Computed values

(010)-oriented CdCrTe2 surface (R3m, No. 160), film thickness 8.9 Å by DFT (PBE) => density of states within about 0.2 eV of the Fermi level 0.265 states/eV per atom, spin polarisation near the Fermi level 67.30 %, largest spin moment on one atom 4.177 μB
ordered Cs0.5K0.5HF2 (I422, No. 97) by HSE06@PBE => computed band gap 8.62 eV